Σ3 (111)[1-10] symmetric tilt grain boundary in rock-salt MgO by DFT (PBEsol) (remark: not checked against measurements) -> GBE (grain boundary energy) 0.661 J m-2
a-InGaZnO4 functionalized with OH at 6.9 groups/nm², surface O atom (bonded to H and Ga, and to Mg of the adsorbate; accepting an H bond from O; 0.8 Å below the adsorbate-free surface's top heavy atom) beside the adsorbed product of the step O-Mg(C5H5)* + H2O → O-Mg(OH)* + CpH (earlier: MgCp2 binds at O-H and loses Cp as CpH), 0.86 nm⁻² coverage by r²SCAN ΔSCF on r²SCAN+rVV10 geometries (remark: its lab check passed, but had no case like this; one small patch, and a learned potential made the glass; the surface is metastable, as it has a lower form; the product may have lower forms) -> oxygen 1s ionisation energy referred to the adsorbate-free surface's vacuum level after calibration against a single measured line 537.50 eV, O 1s binding energy shift relative to the substrate peak 2.95 eV, initial-state term of ΔE_B(O 1s) relative to the substrate line 1.36 eV, final-state contribution to the O 1s core-level shift relative to the substrate peak 1.59 eV
θ-tantalum(III) nitride, migration of the In_Ta–V_Ta pair, path: the lowest for long-range travel within one plane by DFT (PBEsol) (remark: a rival form or path lies close; not checked against measurements) -> migration energy E_m at ΔV/V_0 = -1.5% (hydrostatic) 3.837 eV, migration energy E_m at ΔV/V_0 = +1.5% (hydrostatic) 3.727 eV, hopping barrier for (001) biaxial strain of -2% 3.935 eV, hopping barrier for (001) biaxial strain of +2% 3.587 eV, diffusion barrier for the most favourable orientation under uniaxial [100] loading, strain -1% 3.698 eV, diffusion barrier for the most favourable orientation under uniaxial [100] loading, strain +1% 3.708 eV
amorphous SiO2 with 4.1 OH per nm², C atom (in C7H6O; bonded to H, O and C, and to O of the surface) of reacted benzaldehyde (inserted into a surface Si-O bond), coverage 0.69 per nm² by PBEsol ΔSCF on r²SCAN+rVV10 geometries (remark: not checked against measurements; one small patch, and a learned potential made the glass; the surface is metastable, as it has a lower form; other products may be lower) -> core-level C 1s binding-energy shift (relative to C bonded to H, O and C in gaseous benzaldehyde) 0.96 eV
amorphous In-Ga-Zn-O (In:Ga:Zn = 2:3:1), Ga atom (bonded to 4 O; 2.58 Å from the defect) at interstitial H (charge -1; as a hydroxyl; nearest metals Ga at 2.5 Å, Ga at 2.6 Å, Ga at 2.6 Å, In at 2.9 Å and In at 2.9 Å) by r2SCAN meta-GGA (remark: such values missed their lab check; a learned potential made the glass; it may ionize in a larger cell; metals trap two of the electrons, and in HSE06 such forms are almost never as stable as charge +1; the sign means little, as η is near 1) -> ⁷¹Ga quadrupolar coupling constant C_Q 13.2 MHz, electric-field-gradient (EFG) asymmetry η 0.98
gallium mononitride (space group P63mc), intrinsic I_2 fault on the (0001) plane, ε_zz = −3% (z ∥ plane normal), enthalpy at the corresponding fixed σ_zz by r2SCAN meta-GGA (remark: not checked against measurements) -> planar fault energy 67.4 mJ/m²
amorphous hydrogenated silicon with 10 at.% hydrogen content (simulated as H12Si108), one NO molecule, energetically preferred site in one glass model, centered 2.74 Å from the nearest atom of the unperturbed network, closest approach O–H at 2.59 Å by rev-vdW-DF2 on r²SCAN+rVV10 geometries (remark: not checked against measurements; a learned potential made the glass; the search can miss sites where the gas takes an electron or reacts; for the intact gas, which may also react with the glass) -> E(host + dissolved gas) − E(host) − E(free gas) -0.51 eV
unsupported 5-cation-layer (001) slab cleaved from ferroelectric o-ZrO2 (Pca21), c as the polar axis, unpassivated, surface polarity assigned as cleaved by r²SCAN+rVV10 (remark: not checked against measurements; the film left that phase as it relaxed, and what it became depends on the search) -> excess normal force per unit width per face along the 5.06 Å cell edge (positive in tension) -1.27 N/m, excess stress per surface transverse to the 5.06 Å cell edge (positive values tensile) 4.33 N/m, absolute off-diagonal in-plane component of the excess stress tensor per face, with one axis along the 5.06 Å cell edge 3.53 N/m
the reaction CH* → C* + H* on Si-terminated TiSi(210) (axes b < c < a) by optB88-vdW//rev-vdW-DF2 (remark: the same calculation in rev-vdW-DF2 missed its lab check) -> energy barrier for the surface reaction from the adsorbed initial state 1.51 eV
the first transition state in the aqueous cleavage of the Si-Ge bond of Si(OSiH3)3-GeH3 (a cluster model of SiGe under its native oxide) by OH⁻, 3 further explicit waters, etchant at 1 mol/L, associative path; at this point: Si-O forms by B3LYP-D4/C-PCM -> Si–Ge distance to the leaving group 2.368 angstrom, magnitude of the imaginary frequency ν‡ 78 cm⁻¹, Si···O distance for the bond being formed 2.573 angstrom, attack angle relative to the bond to the leaving group 76 deg
amorphous Al2O3 with 7.2 OH per 100 Å² of surface, reaction O-H* + SiMe2(C2H4CF3)(NMe2) → O-SiMe2(C2H4CF3)* + HNMe2 (SiMe2(C2H4CF3)(NMe2) = (dimethylamino)dimethyl(3,3,3-trifluoropropyl)silane), slab cell with a surface area of 1.11 nm² by r²SCAN+rVV10 (remark: one patch of a glass that a learned potential made; the saddle covers only part of the step; the slab has a lower form) -> H–N separation at the saddle point for the bond that forms 1.04 angstrom, Si–O separation at the saddle point for the bond that forms 2.35 angstrom, O–H separation at the saddle point for the bond that breaks 2.30 angstrom, Si–N separation at the saddle point for the bond that breaks 1.89 angstrom, TS imaginary frequency (lower bound) 41 cm⁻¹, ZPE(TS) − ZPE(separated reactants) 0.19 eV
the Ru adatom on hcp Ru(11-20), ideal cut by RPBE (remark: the same calculation in r2SCAN missed its lab check; uses lower magnetic states in which it wasn't relaxed; this ideal face wouldn't be stable in equilibrium) -> hopping barrier along [001] 0.75 eV, diffusion barrier E_m perpendicular to [001] 1.27 eV